First-principles data

Calculations on an In atom (bonded to 5 O; 3.78 Å from the defect) at an O vacancy (charge +2; the missing O was bonded to 1 In and 3 Zn; nearest metals In at 1.6 Å, Zn at 2.5 Å, Zn at 2.5 Å, Zn at 2.7 Å and Ga at 3.0 Å) in In-Ga-Zn oxide (amorphous, 1:1:4 metal atomic ratio) with LAK on r²SCAN geometries (remark: such values missed their lab check, which had only other elements; a learned potential made the glass) yield a ¹¹⁵In quadrupolar coupling constant C_Q of 161 MHz.

With DFT (r2SCAN), we obtain for an In atom (bonded to 5 O; 3.19 Å from the defect) at an O vacancy (charge +2; the missing O was bonded to 2 In and 1 Ga; nearest metals In at 2.1 Å, In at 2.2 Å, Ga at 2.2 Å, In at 3.2 Å and In at 3.9 Å) in In-Ga-Zn oxide (amorphous, 4:1:1 metal atomic ratio) (remark: such values missed their lab check, which had only other elements; a learned potential made the glass) a ¹¹⁵In quadrupolar coupling constant C_Q of 185 MHz and an asymmetry η_Q of the quadrupole coupling tensor of 0.79.

With HSE06 on r²SCAN geometries, we obtain for an In atom (bonded to 5 O; 2.76 Å from the defect) at an O vacancy holding two H (charge 0; as two H on metals; the missing O was bonded to 1 In and 3 Ga; nearest metals Ga at 2.1 Å, Ga at 2.1 Å, In at 2.3 Å, Ga at 2.8 Å and In at 3.5 Å) in a-InGaO (In:Ga = 1:5) (remark: such values missed their lab check, which had only other elements; a learned potential made the glass) a ¹¹⁵In quadrupolar coupling constant C_Q of -146 MHz.

With DFT (r2SCAN), we obtain for an In atom (bonded to 5 O; 2.51 Å from the defect) at interstitial H (charge -1; as a hydroxyl; nearest metals In at 2.5 Å, In at 2.7 Å, Zn at 2.8 Å, Zn at 2.8 Å and In at 2.9 Å) in amorphous In-Ga-Zn oxide (In:Ga:Zn = 2:1:1) (remark: such values missed their lab check, which had only other elements; a learned potential made the glass; the structure isn't a minimum in HSE06; metals trap two of the electrons, and in HSE06 such forms are almost never as stable as charge +1; includes a lasting rearrangement of the glass) a ¹¹⁵In quadrupolar coupling constant C_Q of -203 MHz and an asymmetry η_Q of the quadrupole coupling tensor of 0.48.